trigonal OsTh4CSb2 (space group P-3m1) was studied in r²SCAN, where its formation enthalpy equals -0.66 eV/atom.
Within HSE06+D3, orthorhombic AgLi3H4 (space group Pmn2_1) is found to have a volume per atom of 9.2 Å^3/atom.
tetragonal ordered Mg0.5Zn0.5S (space group I-42d) was studied in r²SCAN, where its density equals 3.03 g/cm³, its decomposition energy (negative if stable) equals 27 meV per atom and its cohesive energy equals 3.58 eV/atom.
Within r²SCAN, monoclinic Ge4O3Se5 (space group P2) is found to have a density of 4.31 g/cm³, a decomposition energy (negative if stable) of 119 meV per atom and a cohesive energy of 3.82 eV/atom.
tetragonal SnIn4Te4 (space group I-4) (temperature: 600, bands: hse06, carriers: electrons, doping: 19) was studied in r2SCAN's bands fitted to HSE06's (with spin-orbit coupling), where its band gap used in the calculation (HSE06 with spin-orbit coupling) equals 1.00 eV.
Sn2Se3 (space group Pnma) was studied in r2SCAN+rVV10, where its net magnetization equals 0.00 μB/atom.
Within HSE06, rhombohedral BiPtRh3Y4Te3 (space group R3m) is found to have a calculated band-gap energy of 0.43 eV.
Within r2SCAN+rVV10, Cd2Ge2As3P (space group C2) is found to have a formation enthalpy of -0.14 eV/atom.